With PBEsol ΔSCF on r2SCAN+rVV10 geometries, we obtain for a Br atom (in Br3Zr; bonded to Zr, and to Zr of the surface) of the adsorbed product of the step O-H* + ZrBr4 → O-ZrBr3* + HBr on hydroxyl-covered monoclinic ZrO₂(-111) with a bridging OH density of 4.5 × 10¹⁴ cm⁻² (coverage 0.75 per nm²) (remark: its lab check passed, but had no case like this; the product may have lower forms) an EB(Br 3d5/2) (adsorbate-free surface E_vac = 0, calibrated to one experimental line) of 73.17 eV.